DFT results

At the EAM (force field) level, orthorhombic CoPt$_2$Ni in Pmmm, #47 shows a G$_{VRH}$ of 60.92 GPa, a Hill Young's modulus E$_H$ of 167.6 GPa, a Hill-averaged Poisson ratio of 0.375, a polycrystalline longitudinal elastic wave velocity v$_l$ of 4.294 km/s, a transverse acoustic velocity v$_T$ in polycrystalline form of 1.920 km/s and a Debye temperature derived from elastic moduli of 276.0 K.
At the EAM (force field) level, CoNi2Cu in P3m1 shows a G$_{VRH}$ of 68.13 GPa, a Hill Young's modulus E$_H$ of 177.4 GPa, a C11 of 270.1 GPa, a C12 of 127.6 GPa, a C13 of 73.67 GPa and a C33 of 261.5 GPa.
According to PET-OMat-S (machine-learned potential), trigonal Ta$_2$W$_4$CN$_5$ in P3m1, #156 has a G$_{VRH}$ of 219.1 GPa, a Hill Young's modulus E$_H$ of 544.7 GPa, a C11 of 592.4 GPa, a C12 of 261.2 GPa, a C13 of 178.9 GPa and a C33 of 764.4 GPa.
At the SevenNet-l3i5 (machine-learned potential) level, Mg3CdNi2Te6 in Pm shows a G$_{VRH}$ of 11.75 GPa, a Hill Young's modulus E$_H$ of 31.90 GPa, a Hill-averaged Poisson ratio of 0.357, a polycrystalline longitudinal elastic wave velocity v$_l$ of 3.279 km/s, a transverse acoustic velocity v$_T$ in polycrystalline form of 1.544 km/s and a Debye temperature derived from elastic moduli of 166.5 K.
According to PET-OMat-S (machine-learned potential), monoclinic TaNbNi$_2$Al$_4$ in Cm, #8 has a G$_{VRH}$ of 49.07 GPa and a Hill Young's modulus E$_H$ of 131.7 GPa.
At the MACE-MPA-0 (machine-learned potential) level, trigonal Ni$_4$Bi$_3$Sb in P$\bar{3}$m1, #164 (P$\bar{3}$m1 site ordering, fraction of unlike pairs = 50%) shows a G$_{VRH}$ of 45.58 GPa, a Hill Young's modulus E$_H$ of 117.3 GPa, a maximum zone-centre vibrational frequency of the computational cell of 208.5 cm⁻¹, an energy difference ΔE with respect to the P$\bar{6}$m2 ordered configuration of 0.061 meV atom⁻¹, a Hill-averaged Poisson ratio of 0.286 and a polycrystalline longitudinal elastic wave velocity v$_l$ of 3.808 km/s.
According to SevenNet-l3i5 (machine-learned potential), IrPdGe in P-62m has a G$_{VRH}$ of 32.73 GPa, a Hill Young's modulus E$_H$ of 92.55 GPa, a C11 of 233.7 GPa, a C12 of 172.6 GPa, a C13 of 154.5 GPa and a C33 of 197.5 GPa.
At the DFT (PBE) level, rhombohedral LaScSb$_2$O$_6$ in R3m, #160 shows a G$_{VRH}$ of 17.10 GPa, a Hill Young's modulus E$_H$ of 47.07 GPa, a Hill-averaged Poisson ratio of 0.377, a polycrystalline longitudinal elastic wave velocity v$_l$ of 4.279 km/s and a transverse acoustic velocity v$_T$ in polycrystalline form of 1.904 km/s.
At the PET-OMAD-S+D3(BJ) (machine-learned potential) level, tetragonal ordered Ga$_{0.5}$Al$_{0.5}$As in P$\bar{4}$m2, #115 (at the lattice parameters of GaAlP$_2$) shows a G$_{VRH}$ of 35.27 GPa, a Hill Young's modulus E$_H$ of 96.34 GPa, a C11 of 178.3 GPa, a C12 of 75.19 GPa, a C13 of 105.5 GPa and a C33 of 147.1 GPa.
At the PET-MAD-S 1.6+D3(BJ) (machine-learned potential) level, hexagonal CsRbMg$_2$F$_6$ in P$\bar{6}$m2, #187 shows a G$_{VRH}$ of 10.36 GPa, a Hill Young's modulus E$_H$ of 28.09 GPa, a C11 of 50.94 GPa, a C12 of 22.96 GPa, a C13 of 7.41 GPa and a C33 of 129.2 GPa.
At the PW91 level, trigonal ordered Cd$_{0.5}$Zn$_{0.5}$Te in P3m1, #156 shows a G$_{VRH}$ of 14.35 GPa, a Hill Young's modulus E$_H$ of 38.25 GPa, a C11 of 56.49 GPa, a C12 of 31.03 GPa and a C13 of 24.08 GPa.
According to MACE-MPA-0 (machine-learned potential), orthorhombic ordered Ge$_{0.4}$Sn$_{0.6}$O$_2$ in Cmmm, #65 has a G$_{VRH}$ of 98.49 GPa and a Hill Young's modulus E$_H$ of 251.2 GPa.
According to MACE-MPA-0 (machine-learned potential), trigonal ordered W$_{0.5}$Mo$_{0.5}$N in P$\bar{3}$m1, #164 has a G$_{VRH}$ of 221.4 GPa, a Hill Young's modulus E$_H$ of 570.7 GPa, a C11 of 727.1 GPa, a C12 of 348.9 GPa, a C13 of 242.9 GPa and a C33 of 938.2 GPa.
According to SevenNet-0 (machine-learned potential), orthorhombic Ca$_2$BiNbO$_6$ in Amm2, #38 has a G$_{VRH}$ of 9.31 GPa, a Hill Young's modulus E$_H$ of 26.03 GPa, a Hill-averaged Poisson ratio of 0.398, a polycrystalline longitudinal elastic wave velocity v$_l$ of 3.918 km/s, a transverse acoustic velocity v$_T$ in polycrystalline form of 1.610 km/s and a Debye temperature derived from elastic moduli of 193.3 K.
At the MACE-MPA-0 (machine-learned potential) level, rhombohedral ZnHgSeTe in R3m, #160 shows a G$_{VRH}$ of 15.51 GPa, a Hill Young's modulus E$_H$ of 41.29 GPa, a C11 of 63.58 GPa, a C12 of 29.87 GPa, a C13 of 25.30 GPa and a C33 of 79.77 GPa.
At the DFT (PBEsol) level, HgZn2SeTe2 in P3m1 (remark: doubtful) shows a G$_{VRH}$ of 17.08 GPa, a Hill Young's modulus E$_H$ of 45.94 GPa, a C11 of 71.45 GPa, a C12 of 39.83 GPa, a C13 of 32.82 GPa and a C33 of 92.47 GPa.